## AgSn₂SbTe₄ [P2/m, monoclinic]
r²SCAN+rVV10 results
elastic modulus c46: 11.1 GPa

## CeCuNTe [P4/nmm]
DFT-r2SCAN results
electron density-of-states effective mass: 17 m₀
300 K effective density of conduction-band states N_C: 1.7e+21 cm⁻³
gap to the next-higher conduction band: 0.00 eV
effective mass of a hole (m*_h): 0.56 m₀
m_dh*: 1.2 m₀
effective density of states in the valence band at 300 K: 3.4e+19 cm⁻³